* (2×1)-reconstructed Si₀.₅Ge₀.₅(100) with each dimer atom capped by one Cl, reaction BCl3 → BCl2* + Cl* (with further changes of bonds, opening one of the surface's Si-Ge bonds), 1.22 nm² cell, gas at 10 Pa: transition-state theory on HSE06-D3(BJ)//r2SCAN+rVV10 (remark: r2SCAN+rVV10 missed its lab check on sticking probabilities; one random arrangement of the alloy) Arrhenius activation energy referenced to the adsorbed state at 250 °C 1.88 eV, base-10 logarithm of the unimolecular rate constant from the adsorbed state in s⁻¹ at 250 °C -6.6, log10 of the gross forward rate per site in s⁻¹ at 250 °C, not corrected for the reverse reaction -15.7
* amorphous Si3N4 with 4.3 NH2 and 4.3 NH per nm², reaction N-H* + HfCp(NMe2)3 → N-Hf(C5H5)(NMe2)2* + HNMe2 (HfCp(NMe2)3 = (cyclopentadienyl)tris(dimethylamido)hafnium) at a full inhibitor layer of acetic acid (bound by AcOH + NH2* → C2H3O2* + NH3; 4.3 per nm²), 1.16 nm² cell, gas at 10 Pa: transition-state theory on HSE06-D3(BJ)//r2SCAN+rVV10 (remark: not checked against measurements; from a constrained structure, not a true saddle; its edge-sharing tetrahedra may be unusually reactive; one patch of a glass that a learned potential made; the slab has a lower form; with estimated vibrations) Arrhenius activation energy referenced to the adsorbed state at 250 °C 2.17 eV, base-10 logarithm of the unimolecular rate constant from the adsorbed state in s⁻¹ at 250 °C -9.9, log10 of the reaction probability per surface collision at 250 °C -23.8
* bare TiN(100) surface, reaction MoF6 → MoF5* + F* at a full inhibitor layer of acetylacetone (enol) (bound by Hacac → C5H7O2* + ½ H2; 3.4 per nm²), less one molecule per cell,, 1.78 nm² cell, gas at 10 Pa: transition-state theory on r2SCAN+rVV10 (remark: not checked against measurements; its electronic state is in doubt; other bonds change too; with estimated vibrations) Arrhenius activation energy referenced to the adsorbed state at 400 °C 0.44 eV, log10 of the attempt frequency for reaction from the adsorbed state in s⁻¹ at 400 °C 13.2, base-10 logarithm of the unimolecular rate constant from the adsorbed state in s⁻¹ at 400 °C 9.9, log10(k_−1/s⁻¹) for the reverse step at 400 °C 9.2, log10 of the gross forward rate per site in s⁻¹ at 400 °C, not corrected for the reverse reaction 4.1
* methylated a-SiO₂ (SiOCH model) with 2.8 Si-CH₃ and 1.4 OH per nm², reaction O-H* + Mo(C6H6)2 → O-Mo(C6H6)(C6H6·H)*, 1.45 nm² cell, gas at 10 Pa: transition-state theory on rev-vdW-DF2//r2SCAN+rVV10 (remark: this method missed its lab check on sticking probabilities; a lower path may exist; one patch of a glass that a learned potential made; the slab may have a lower form) Arrhenius activation energy referenced to the adsorbed state at 250 °C 1.32 eV, base-10 logarithm of the unimolecular rate constant from the adsorbed state in s⁻¹ at 250 °C -0.6, log10(k_−1/s⁻¹) for the reverse step at 250 °C 3.2